First-principles data

antipolar orthorhombic (Pbca) ZrO2 with Sr on 6.25% of the cation sites and Ta on 12.5% of the cation sites, stress-free, one quasi-random Zr26Ta4Sr2O64 cell; r2SCAN+rVV10; effective coordination number of Ta 6.5; mean bond length of Ta 2.045 Å; effective coordination number of Zr 6.7; mean bond length of Zr 2.148 Å; effective coordination number of Sr 6.8; mean bond length of Sr 2.395 Å
polar orthorhombic (Pca21) HfO2 with Sr on 3.12% of the cation sites and Ta on 6.25% of the cation sites, no applied stress, one SQS realization with cell contents Hf29Ta2SrO64; r2SCAN+rVV10; effective coordination number of Ta 6.7; mean bond length of Ta 2.049 Å; effective coordination number of Hf 6.7; mean bond length of Hf 2.131 Å; effective coordination number of Sr 6.9; mean bond length of Sr 2.376 Å